{"formula": "Nb", "sg": "Im-3m", "case": "migration of the C interstitial, path: the lowest for long-range travel", "xc": "r2SCAN", "remark": "an unconfirmed saddle; the same calculation in PBEsol missed its lab check", "migration volume (positive if pressure raises the barrier) [Å³]": 0.9, "dE_m/dε for in-plane biaxial strain, (110) plane (ε > 0 in tension, min. over orientations) [meV/%]": -40, "strain derivative of the migration barrier for biaxial strain in the (110) plane (tensile positive), maximum over orientations [meV/%]": 66, "lower limit over orientations of the slope of hopping barrier versus tensile strain, uniaxial loading along [100] [meV/%]": -40, "(∂E_m/∂ε)_max over orientations, uniaxial stress along [100], tension positive [meV/%]": 72}
{"formula": "wurtzite AlN", "sg": "P6_3mc", "case": "vacancy-mediated Zr diffusion on the Al sublattice, path: the lowest for long-range travel, charge -2", "xc": "PBEsol", "remark": "a rival form or path lies close; not checked against measurements", "migration volume (positive if pressure raises the barrier) [Å³]": 2.4, "strain derivative of the migration barrier for biaxial strain in the (001) plane (tensile positive) [meV/%]": 90, "lower limit over orientations of the slope of hopping barrier versus tensile strain, uniaxial loading along [100] [meV/%]": 17, "(∂E_m/∂ε)_max over orientations, uniaxial stress along [100], tension positive [meV/%]": 42}
{"formula": "3C-SiC", "sg": "F-43m", "case": "P migration by the interstitial mechanism, path: the lowest for long-range travel, charge +1", "xc": "r2SCAN", "remark": "a change of spin could lower the barrier; a rival form or path lies close; not checked against measurements", "migration volume (positive if pressure raises the barrier) [Å³]": -6.1, "dE_m/dε for in-plane biaxial strain, (001) plane (ε > 0 in tension, min. over orientations) [meV/%]": 59, "strain derivative of the migration barrier for biaxial strain in the (001) plane (tensile positive), maximum over orientations [meV/%]": 163, "lower limit over orientations of the slope of hopping barrier versus tensile strain, uniaxial loading along [110] [meV/%]": -39, "(∂E_m/∂ε)_max over orientations, uniaxial stress along [110], tension positive [meV/%]": 161}
{"formula": "InGaZnO4", "sg": "P2/m", "case": "H migration by the interstitial mechanism, with its cations ordered, path: the lowest for long-range travel along one line, charge +1", "xc": "PBEsol", "remark": "a rival form or path lies close; not checked against measurements", "migration volume (positive if pressure raises the barrier) [Å³]": -0.4, "strain derivative of the migration barrier for biaxial strain in the (001) plane (tensile positive) [meV/%]": 38, "strain derivative of the migration barrier for uniaxial stress along [100] (tensile strain positive) [meV/%]": 20}
{"formula": "Mo", "sg": "Im-3m", "case": "Sn migration by the vacancy mechanism, path: the lowest for long-range travel, on Mo's site, paired with a vacancy of Mo", "xc": "PBEsol", "remark": "this method missed its lab check", "migration volume (positive if pressure raises the barrier) [Å³]": 0.2, "dE_m/dε for in-plane biaxial strain, (110) plane (ε > 0 in tension, min. over orientations) [meV/%]": -54, "strain derivative of the migration barrier for biaxial strain in the (110) plane (tensile positive), maximum over orientations [meV/%]": 65, "lower limit over orientations of the slope of hopping barrier versus tensile strain, uniaxial loading along [100] [meV/%]": -8, "(∂E_m/∂ε)_max over orientations, uniaxial stress along [100], tension positive [meV/%]": 11}
{"formula": "monoclinic HfO2", "case": "vacancy-mediated Ti diffusion on the Hf sublattice, path: the lowest for long-range travel along one line, charge -4", "xc": "r2SCAN", "remark": "a rival form or path lies close; not checked against measurements", "migration volume (positive if pressure raises the barrier) [Å³]": 1.7, "strain derivative of the migration barrier for biaxial strain in the (001) plane (tensile positive) [meV/%]": -115, "strain derivative of the migration barrier for uniaxial stress along [100] (tensile strain positive) [meV/%]": -16}
{"formula": "diamond (C)", "case": "migration of the Pd interstitial, path: the lowest for long-range travel, charge 0", "xc": "PBEsol", "remark": "the same calculation in r2SCAN missed its lab check", "migration volume (positive if pressure raises the barrier) [Å³]": 0.2, "dE_m/dε for in-plane biaxial strain, (001) plane (ε > 0 in tension, min. over orientations) [meV/%]": -32, "strain derivative of the migration barrier for biaxial strain in the (001) plane (tensile positive), maximum over orientations [meV/%]": 9, "lower limit over orientations of the slope of hopping barrier versus tensile strain, uniaxial loading along [110] [meV/%]": -350, "(∂E_m/∂ε)_max over orientations, uniaxial stress along [110], tension positive [meV/%]": 348}
{"formula": "alpha-GaN", "case": "vacancy-mediated As diffusion on the N sublattice, path: the lowest for long-range travel, charge +1", "xc": "HSE06", "remark": "a rival form or path lies close; not checked against measurements", "migration volume (positive if pressure raises the barrier) [Å³]": 4.5, "strain derivative of the migration barrier for biaxial strain in the (001) plane (tensile positive) [meV/%]": -92, "lower limit over orientations of the slope of hopping barrier versus tensile strain, uniaxial loading along [100] [meV/%]": -90, "(∂E_m/∂ε)_max over orientations, uniaxial stress along [100], tension positive [meV/%]": 64}
{"formula": "face-centered cubic Ir", "case": "vacancy-mediated Cr diffusion on the Ir sublattice, path: the lowest for long-range travel", "xc": "r2SCAN", "remark": "a rival form or path lies close; the same calculation in PBEsol missed its lab check", "migration volume (positive if pressure raises the barrier) [Å³]": 2.9, "dE_m/dε for in-plane biaxial strain, (111) plane (ε > 0 in tension, min. over orientations) [meV/%]": -164, "strain derivative of the migration barrier for biaxial strain in the (111) plane (tensile positive), maximum over orientations [meV/%]": -68, "lower limit over orientations of the slope of hopping barrier versus tensile strain, uniaxial loading along [100] [meV/%]": -155, "(∂E_m/∂ε)_max over orientations, uniaxial stress along [100], tension positive [meV/%]": 33}
{"formula": "HfZrO4", "sg": "Pc", "case": "migration of the Be interstitial, an ordered alloy, path: the lowest for long-range travel along one line, charge +2", "xc": "HSE06", "remark": "a rival form or path lies close; not checked against measurements", "migration volume (positive if pressure raises the barrier) [Å³]": -0.2, "strain derivative of the migration barrier for biaxial strain in the (001) plane (tensile positive) [meV/%]": 4, "strain derivative of the migration barrier for uniaxial stress along [100] (tensile strain positive) [meV/%]": 11}
{"formula": "monoclinic ZrO2", "sg": "P21/c", "case": "Na migration by the interstitial mechanism, path: the lowest for long-range travel within one plane, charge +1", "xc": "HSE06", "remark": "a rival form or path lies close; not checked against measurements", "migration volume (positive if pressure raises the barrier) [Å³]": 6.3, "strain derivative of the migration barrier for biaxial strain in the (001) plane (tensile positive) [meV/%]": -161, "strain derivative of the migration barrier for uniaxial stress along [100] (tensile strain positive) [meV/%]": -28}